Computed values

Within PET-MAD-S 1.6 (machine-learned potential), Zn2SeTe [P3m1] (-0.5% biaxial strain in the (11-20) plane) (remark: without LO-TO splitting) is found to have a top zone-centre optical mode of 209 cm^-1. Within DFT-PBEsol, tetragonal Ga2AlSb3 [I-4m2] (remark: without LO-TO splitting) is found to have a top zone-centre optical mode of 328 cm^-1. orthorhombic Al3P2As [Imm2] was studied in DFT-PBE (remark: without LO-TO splitting), where its top zone-centre optical mode equals 425 cm^-1. trigonal ordered Cd0.5Hg0.5S [P3m1] (-3.6% equibiaxial strain in (10-10), other strain components zero) was studied in DFT-PBE (remark: without LO-TO splitting), where its top zone-centre optical mode equals 322 cm^-1. Within PET-OMAD-S (machine-learned potential), L12 Pd3Sn [Pm-3m] (remark: without LO-TO splitting) is found to have a top zone-centre optical mode of 203 cm^-1. cubic TaZn2 [Fd-3m] was studied in r2SCAN+SOC (remark: without LO-TO splitting), where its top zone-centre optical mode equals 338 cm^-1. orthorhombic ordered LiCl0.75Br0.25 [Cmmm] was studied in PET-OMAD-S (machine-learned potential) (remark: without LO-TO splitting), where its top zone-centre optical mode equals 410 cm^-1. trigonal ordered Mg0.5Zn0.5O [P3m1] was studied in DFT-PBE (remark: without LO-TO splitting), where its top zone-centre optical mode equals 516 cm^-1. Within DFT-PBEsol, orthorhombic In3AsSb2 [Imm2] (biaxially strained by +0.75% in the (001) plane) (remark: without LO-TO splitting) is found to have a top zone-centre optical mode of 206 cm^-1. Within PET-OMAD-S (machine-learned potential), Pt3Hg [Pm-3m] (-0.8% biaxial strain in the (111) plane) (remark: without LO-TO splitting) is found to have a top zone-centre optical mode of 179 cm^-1. trigonal PdPtSe2 [P-3m1] was studied in SevenNet-0 (machine-learned potential) (remark: without LO-TO splitting), where its top zone-centre optical mode equals 138 cm^-1. monoclinic lanthanum scandate [P2_1/m] was studied in DFT-PBEsol (remark: without LO-TO splitting), where its top zone-centre optical mode equals 601 cm^-1. Within DFT-PBEsol, Pb2HfTiO6 [P4mm] (remark: without LO-TO splitting) is found to have a top zone-centre optical mode of 777 cm^-1. monoclinic AgAu5Sn2 [Pm] was studied in MACE-MPA-0 (machine-learned potential) (remark: doubtful: it relaxed to a cell whose proportions differ from the given one's by over 8%; without LO-TO splitting), where its top zone-centre optical mode equals 129 cm^-1. rhombohedral ordered Si0.5Ge0.25Sn0.25 [R3m] was studied in DFT-PBEsol (remark: without LO-TO splitting), where its top zone-centre optical mode equals 431 cm^-1. orthorhombic ordered Sn0.5Si0.5O2 [Cmmm] ([001]–[010] shear strain: +2.25%) was studied in DFT-PBEsol (remark: without LO-TO splitting), where its top zone-centre optical mode equals 826 cm^-1.